Calculated properties

amorphous InGaZnO4 quenched at 270 K/ps, O atom (bonded to 1 In and 2 Zn; 3.61 Å from the defect) at interstitial H (charge -1; as a hydroxyl; nearest metals In at 2.7 Å, In at 2.8 Å, Ga at 3.2 Å, In at 3.5 Å and Zn at 3.5 Å)
functional: r²SCAN
remark: not checked against measurements; a learned potential made the glass; it may ionize in a larger cell; metals trap two of the electrons, and in HSE06 such forms are almost never as stable as charge +1; without the cell's charged background, about 0.2 eV higher per unit of positive charge; with the core hole its sign may differ
initial-state O 1s core-level binding energy shift relative to the O average in the defect-free film: -0.75 eV
initial-state O 1s core-level binding energy shift relative to the same atom in the defect-free structure: 0.04 eV